Calculated properties

According to BEEF-vdW, Sr<sub>6</sub>Cu<sub>5</sub>AgZn<sub>6</sub> (P-6) (remark: doubtful: it includes the strain energy of another functional's geometry) has a formation energy of -0.16 eV per atom. According to rVV10, PtSe<sub>4</sub> (P2<sub>1</sub>/c) has a bulk modulus B of 38 GPa. At the GGA-PBEsol level, Pd7SeTe8 (P3m1) (close pair) shows a D(E) averaged from about 0.4 eV below to about 0.4 eV above E<sub>F</sub> of 0.526 states/eV per atom and a pair association energy (negative favors association) of -0.170 eV. At the GGA-PBEsol level, Mg<sub>2</sub>La<sub>2</sub>ZnCdIn<sub>2</sub> (P-4m2) shows a formation energy referenced to the F-43m phases of MgLaZnIn and MgLaCdIn of 0.309 meV atom⁻¹.